Simulation summary

Task: estimate the DFT-r2SCAN result for the (0001) surface of Tl2Hf5TaSb3S18 (space group P321, trigonal).
Answer: surface energy 0.05 J/m²

Q: What does r2SCAN+rVV10 give for the (100) surface of spinel Sn2GeN4?
A: The surface energy is 2.15 J/m².

Task: estimate the DFT-r2SCAN result for the (01-12) surface of MnAuS2 (space group R-3m, rhombohedral).
Answer: surface energy 0.33 J/m²

Q: What does DFT-r2SCAN give for the (10-14) surface of Zr2IrAl3 (space group R-3m, rhombohedral)?
A: The surface energy is 2.09 J/m².

Task: estimate the DFT-r2SCAN result for the (010) surface of LaWN3 (space group C2/c).
Answer: surface energy 1.03 J/m²

Task: estimate the r2SCAN+rVV10 result for the (101) surface of Nb3SeS3 (space group P21/m).
Answer: surface energy 1.08 J/m²

Task: estimate the DFT-r2SCAN result for the (0001) surface of Ti3Pt2C2 (space group R-3m).
Answer: surface energy 1.03 J/m²

Q: What does DFT-r2SCAN give for the (110) surface of TaFeAs (space group F-43m, cubic) (ISPIN = 1)?
A: The surface energy is 2.43 J/m².

Q: What does DFT-r2SCAN give for the (11-1) surface of AgBi2TaTe2O10 (space group P-1, triclinic)?
A: The surface energy is 0.43 J/m².

Q: What does DFT-r2SCAN give for the (001) surface of Hf2OsSi2 (space group P4/mbm)?
A: The surface energy is 2.65 J/m².

Task: estimate the DFT-r2SCAN result for the (110) surface of Ir3Cu3Ga8 (space group Pm-3m, cubic).
Answer: surface energy 0.81 J/m²

Task: estimate the DFT-r2SCAN result for the (0001) surface of Pb3Th2Zr4N4 (space group P63/mmc, hexagonal).
Answer: surface energy 0.07 J/m²